[HSE06] Ba₂Se₂Te (space group I4/mmm): E_f = -1.80 eV/atom
[r2SCAN] MgPb₃SnTe₅ (space group R3m), ε_[11-20] = -1%, uniaxial: hole effective mass (harmonic mean over directions) = 0.141 m_0, ΔE vs. the undeformed cell = 0.532 meV per atom, uniaxial stress σ (positive in tension) = -0.516 GPa
[PET-OMat-S (machine-learned potential)] KRuF₆ (potassium hexafluororuthenate(V)) (space group R-3) (remark: without LO-TO splitting): ω_max(Γ) = 621 1/cm
[PET-OMat-S (machine-learned potential)] Ni₃PtTa₈ (space group I4/m): polycrystalline transverse sound velocity = 2.250 km/s, Debye temperature (elastic) = 297.2 K
[r2SCAN+D3(BJ)] C₆H₆O₇ (space group P2₁2₁2₁), under 0.5 GPa: longest center-to-vertex distance in the O coordination polyhedron = 1.425 Å, (V − V0)/V0 = -2.356 %
[r2SCAN] Mg3Lu4Ga (space group P4/mmm): unit-cell parameter a = 3.645 Å, c lattice constant = 14.65 Å, mass density = 7.188 g/cm³, ⟨dNN⟩ = 3.139 Å
[rev-vdW-DF2] Ca₂Cl₆Pb (space group P-31m), under biaxial strain of -1.5% in the (0001) plane: atomic volume = 28.5 Å3/atom
[rev-vdW-DF2] ordered InTe₀.₂₅Se₀.₂₅S₀.₅ (space group P1): electron effective mass = 0.09 m_0
[rev-vdW-DF2] Ag₂Br₆W (space group R-3) (remark: doubtful: a missing or small moment may come from starting with too little spin, or none): calculated VBM–CBM gap = 0.00 eV
[PBEsol] CuPt₂Ta (space group P4/mmm): E_f = -0.49 eV/atom
[r2SCAN+rVV10] Cl₆MgSn₂ (space group C2/m): average Cl-site bond length (3 nearest neighbors) = 2.761 Å
[r2SCAN+D3(BJ)] C₂H₆Cl₅TaS (space group Cmc2₁) (remark: doubtful): electron effective mass = 4.53 m_0
[r2SCAN+SOC] Mn₄NbW (space group P-3m1), under biaxial strain of +3% in the (0001) plane: ΔE vs. the undeformed cell = 31.32 meV per atom, avg. in-plane stress (+ = tension) = 13.12 GPa
[PBEsol] GaMn₃Se₈V (space group R3m), under biaxial strain of +0.5% in the (0001) plane (remark: doubtful): strain along the (0001) plane normal = -0.073 %
[r2SCAN] Rh5Ag3 (space group Pmm2): density of states within about 0.2 eV of the Fermi energy = 1.339 states/eV per atom
[PBEsol] CrPd₂Te₄ (space group C2/m), AFM ↑↑↓↓: calculated VBM–CBM gap = 0.00 eV
[HSEsol] BaLi₂Si (space group P6₃/mmc): density of states within about 0.2 eV of the Fermi energy = 0.137 states/eV per atom
[PBEsol] GdO₄Sb (space group P2/c): mass density = 7.427 g/cm³, ⟨dNN⟩ = 2.020 Å, unit-cell parameter a = 5.199 Å, b lattice parameter = 5.541 Å, c lattice constant = 5.372 Å, ∠(a, c) of the conventional cell = 97.66 degrees
[PBEsol] O₃PbZn (space group R32), R32 ordered phase, 57% dissimilar pairs: atomic volume = 12.3 Å3/atom
[MACE-MPA-0 (machine-learned potential)] Be₃HgS₃Te (space group P3m1): E_f = -0.53 eV/atom
[PET-OMat-S (machine-learned potential)] AgAl₄IrNi₂ (space group I4mm): Hill shear modulus = 45.64 GPa, Young's modulus E in the Hill approximation = 124.3 GPa, elastic tensor component C11 = 243.0 GPa, elastic tensor component C12 = 71.10 GPa, elastic tensor component C13 = 137.9 GPa, elastic tensor component C33 = 167.8 GPa
[vdW-DF3-opt2] Br₄PbRb₂ (space group C2/m) (remark: doubtful: it includes the strain energy of another functional's geometry): E_f = -1.64 eV/atom
[HSE06] Ga₇N₂P₅ (space group I-4m2), ε_[001] = +0.75%, uniaxial: calculated VBM–CBM gap = 1.19 eV
[SevenNet-0 (machine-learned potential)] Cd₂Hf₇O₁₆ (space group R-3): atomic volume = 12.4 Å3/atom